Simulation summary

HfSSe (space group P21/m), sheet, 2 layers by MS2 → ionization energy 6.0 eV
Pt1 S5 Se5 Sn4 (space group Cm, #8), 2D form, 1L by optB88-vdW (remark: doubtful) → ionization energy 6.1 eV
In2PSb (space group I-42d), (110) surface, 6.6 Å film by HSE06 hybrid DFT → ionization energy 5.2 eV
RaCd2As2 (space group P-3m1), (11-20) surface, 6.8 Å film by DFT (PBEsol) → ionization energy 3.7 eV